Computed values

GGA-PBE run on Cs2PbGeI6 (P4/mmm, no. 123), at 3 GPa finished: harmonic average of the effective mass of holes over crystal directions = 0.051 mₑ
HSE06@PBE run on GaAlAs2 (Pmc21, no. 26) finished: theoretical minimum direct band gap = 1.770 eV
GGA-PBE run on PbTiNAs (P3m1, no. 156) finished: density of states N(E) averaged over approximately E_F ± 0.2 eV = 0.456 states/eV per atom, Fermi velocity averaged over the Fermi surface = 6.860 10⁵ m/s
r²SCAN run on InGaTeSe (Ima2, no. 46), -1% uniaxial strain parallel to [100] finished: d_max from In to its first coordination shell = 3.598 angstrom, mean transverse strain ε_trans = 0.283 %
GGA-PBEsol run on PbGe2Te3 (P-3m1, no. 164), +0.5% (0001) biaxial strain finished: energy relative to the unstrained structure = 0.350 meV/atom, average in-plane normal stress (+ tensile, − compressive) = 0.408 GPa
GLLB-SC run on SnO2 (stannic oxide) (Fd-3m, no. 227) finished: theoretical minimum direct band gap = 4.271 eV; vs observed: SnO2 (P42/mnm): band gap 3.5 eV (approximate)
r²SCAN run on PbNi3Mn4O12 (R-3, no. 148) finished: largest on-site spin moment = 3.750 μ_B
RPBE run on Mn2P (dimanganese phosphide) (P-62m, no. 189), moments aligned ferromagnetically finished: E_f = -0.51 eV atom⁻¹
GGA-PBEsol run on MgCd2O3 (P-3m1), +2% biaxial strain in the (0001) plane, other dimensions held finished: theoretical minimum direct band gap = 0.511 eV
RPBE run on β-silicon carbide, -1.2% uniaxial strain parallel to [001] finished: energy relative to the unstrained structure = 1.540 meV/atom, uniaxial stress σ (positive in tension) = -3.726 GPa
GW (G0W0 from PBE) run on Ba2SnTiO6 (Amm2, no. 38), +1.5% uniaxial strain parallel to [001] finished: theoretical VBM–CBM gap = 3.81 eV
GGA-PBEsol run on Pt3N (P6322, no. 182), same cell size and shape as Ni3N finished: mean nearest-neighbour distance = 1.885 angstrom, ⟨d_NN⟩ (Pt site, 2-fold coordination) = 1.885 angstrom
PBE+D3(BJ) run on Cu6InSn (P4/mmm, no. 123), -1% (001) biaxial strain finished: theoretical VBM–CBM gap = 0.00 eV
GGA-PBEsol run on In2GaAlN4 (P3m1, no. 156), P3m1 atomic arrangement with 20% mixed pairs finished: a-axis length = 3.334 angstrom, c lattice constant = 10.93 angstrom, mass density = 6.034 g/cm³, mean nearest-neighbour distance = 1.993 angstrom
r2SCAN+D3(BJ) run on BP, sheet finished: conduction band minimum below the vacuum level = 4.15 eV
LDA run on InAlPAs (Pm) finished: E_f = -0.35 eV atom⁻¹
GGA-PBE run on Mg2CdCu3O6 (P3m1, no. 156) finished: largest on-site spin moment = 0.600 μ_B
rSCAN run on BiSb (bismuth antimonide) (F-43m, no. 216) finished: E_f = 0.28 eV atom⁻¹
rev-vdW-DF2 run on TiNbCN (P4/mmm, no. 123) finished: Debye temperature from elastic constants = 818.2 K
GGA-PBE run on B1 lanthanum monosulfide (remark: without LO-TO splitting) finished: top zone-centre optical mode = 253 1/cm
vdW-DF run on Mo3VS8 (Imm2, no. 44) finished: density of states N(E) averaged over approximately E_F ± 0.4 eV = 0.243 states/eV per atom
PBE+D3(BJ) run on Mo2S2SeTe (P3m1), +1.5% biaxial strain in the (0001) plane finished: volume = 19.8 Å³/atom
SevenNet-l3i5 (machine-learned potential) run on PbSiGe2 (P3m1, no. 156) finished: volume = 27.9 Å³/atom
PW91 run on β-manganese dioxide (P42/mnm, no. 136), -1.2% (001) biaxial strain (remark: doubtful: it includes the strain energy of another functional's geometry) finished: energy relative to the unstrained structure = 12.49 meV/atom